First-principles data

first transition state in the aqueous cleavage of the In-O bond of In(OH)2(H2O)-OIn(OH)2(H2O) (a cluster model of In2O3) by HF2⁻ with NH4⁺, 3 further explicit waters, etchant at 1 mol/L, its parts already together, a path on which the metal first binds the new group; at this point: In-F forms by B3LYP-D4/C-PCM => In-O bond distance (bond to the leaving group) 2.120 Å, imaginary frequency magnitude 67 1/cm, indium–fluorine separation along the forming bond 2.842 Å, entering group–reaction centre–leaving group angle 64 deg
first transition state in the aqueous cleavage of the In-O bond of In(OH)2(H2O)-OIn(OH)2(H2O) (a cluster model of In2O3) by NH2OH (by its O), 3 further explicit waters, etchant at 1 mol/L, a path on which the metal first binds the new group; at this point: In-O forms by B3LYP-D4/C-PCM => In-O bond distance (bond to the leaving group) 2.123 Å, imaginary frequency magnitude 91 1/cm, indium–oxygen separation along the forming bond 3.016 Å, entering group–reaction centre–leaving group angle 83 deg
the transition state in the aqueous cleavage of the In-O bond of In(OH)2(H2O)-OSn(OH)3 (a cluster model of an oxide of In, Ga, Zn or Sn, such as IGZO or ITO) by acid hydrolysis with H3O⁺, 3 further explicit waters, etchant at 1 mol/L, hydrolysis; at this point: In-O breaks by B3LYP-D4/C-PCM => In-O bond distance (bond to the leaving group) 2.963 Å, imaginary frequency magnitude 107 1/cm
gaseous In(OtBu)3 by PBE0-D3(BJ) => In-O bond distance, center to ligand 1.980 Å, intrinsic atomic orbital partial charge on the central indium 1.28 e, q(In) of the central atom from Bader analysis 1.81 e
the first transition state in the aqueous cleavage of the In-O bond of InF2(H2O)-OIn(OH)2(H2O) (a cluster model of In2O3) by HF2⁻, 3 further explicit waters, etchant at 1 mol/L, a path on which the metal first binds the new group; at this point: In-F forms by B3LYP-D4/C-PCM => In-O bond distance (bond to the leaving group) 2.120 Å, imaginary frequency magnitude 91 1/cm, indium–fluorine separation along the forming bond 2.948 Å, entering group–reaction centre–leaving group angle 75 deg
first-formed intermediate in the aqueous reaction of H2SO4 with the In2O3 model cluster In(OH)2(H2O)-OIn(OH)2(H2O) that cleaves the indium–oxygen bond, 3 further explicit waters, etchant at 1 mol/L, its parts already together, a path on which the metal first binds the new group; at this point: with the bond whole and a new group other than water on the metal by B3LYP-D4/C-PCM => In-O bond distance (bond to the leaving group) 2.172 Å
second transition state (TS2) in the mechanism by which HF cleaves the In–O bond of In(OH)F(H2O)-OIn(OH)2(H2O) (a cluster representing In2O3) in water, 3 further explicit waters, etchant at 1 mol/L, a path on which the metal first binds the new group; at this point: In-O breaks by B3LYP-D4/C-PCM => In-O bond distance (bond to the leaving group) 3.053 Å, imaginary frequency magnitude 102 1/cm
gaseous In(OiPr)3 by PBE0-D3(BJ) => In-O bond distance, center to ligand 1.983 Å, intrinsic atomic orbital partial charge on the central indium 1.27 e, q(In) of the central atom from Bader analysis 1.80 e
first intermediate in the aqueous cleavage of the In-O bond of In(OH)2(H2O)-OZn(OH)(H2O)2 (a cluster model of an oxide of In, Ga, Zn or Sn, such as IGZO or ITO) by HF2⁻, 3 further explicit waters, etchant at 1 mol/L, a path on which the metal first binds the new group; at this point: with the bond whole and a new group other than water on the metal by B3LYP-D4/C-PCM => In-O bond distance (bond to the leaving group) 2.151 Å, In–F distance to the incoming group 2.132 Å, ∠(new ligand–central atom–leaving group) 90 deg
transition state in the aqueous cleavage of the In-O bond of In(OH)2(H2O)-OSn(OH)3 (a cluster model of an oxide of In, Ga, Zn or Sn, such as IGZO or ITO) by OH⁻, 3 further explicit waters, etchant at 1 mol/L, hydrolysis; at this point: In-O breaks by B3LYP-D4/C-PCM => In-O bond distance (bond to the leaving group) 3.169 Å, imaginary frequency magnitude 57 1/cm
third transition state in the aqueous cleavage of the In-O bond of In(OH)F(H2O)-OIn(OH)2(H2O) (a cluster model of In2O3) by H2O2 (keeping its O-O bond), 3 further explicit waters, etchant at 1 mol/L, a path on which the metal first binds the new group; at this point: In-O breaks and H transfer by B3LYP-D4/C-PCM => In-O bond distance (bond to the leaving group) 2.997 Å, imaginary frequency magnitude 102 1/cm
third intermediate in the aqueous cleavage of the In-O bond of [In(OH)3-OSi(OH)3]⁻ (a cluster model of a silicate of In) by HF2⁻, 3 further explicit waters, etchant at 1 mol/L, a path on which the metal first binds the new group; at this point: with the bond whole and a new group other than water on the metal by B3LYP-D4/C-PCM (remark: continuum solvation is poor at so high a charge) => In-O bond distance (bond to the leaving group) 2.474 Å